| Formula | Space group | Method | Result |
|---|---|---|---|
| HgGa2O4 | Fd-3m | HSE06 | calculated minimum direct band gap 2.22 eV; density 8.20 g/cm^3; energy above the convex hull of competing phases 44 meV/atom |
| cesium barium rhodium hydride CsBaRhH6 | F-43m, cubic | HSE06 | calculated minimum direct band gap 4.02 eV |
| RbSnCl2F | Cm | HSE06 | calculated minimum direct band gap 5.05 eV |
| Ba2HfSbO6 | R3m, rhombohedral | HSE06 | calculated minimum direct band gap 3.34 eV |